| formula | case | theory | remark | mean CN_eff(Be) | average bond length d_avg at the Be site [Å] | average Bader charge on the beryllium atoms [e] | minimum distance between Be and the oxygen vacancy [Å] | mean per-bond change in bond vector at large distances from the dopants [Å] |
|---|---|---|---|---|---|---|---|---|
| unsupported 6-cation-layer (100) slab cleaved from ferroelectric o-ZrO2 (Pca21) | polar axis c, 1×2 cell, bare, 1 Be for Zr and 1 O vacancy per 51 Å² cell, dopants in the middle layers | r2SCAN+rVV10 | not checked against measurements; the doped film is only metastable | 3.0 | 1.565 | 1.73 | 2.77 | 0.11 |